First-principles data

Compound & Space group & System & Theory & D(E) averaged from about 0.4 eV below to about 0.4 eV above E$_F$ [states/eV per atom] \\
\hline
GaCu$_2$AgS$_4$ & I$\bar{4}$2m & P$_{S}$ center, 1 in 16 & HSE & 0.464 \\
Pt9Zn2Sn & P4/mmm & Pd substituting for Pt (site 2 of 4), 1 in 18 & GGA-PBEsol & 0.709 \\
Ru2RhAl3 & P4/mmm & Ag substituting for Rh, 1 in 4 & HSE & 0.307 \\
Nb$_3$Ti$_2$CN$_4$ & P$\bar{6}$m2 & neutral V$_{Ti}$ center, 40-atom cell & revTPSS & 0.360 \\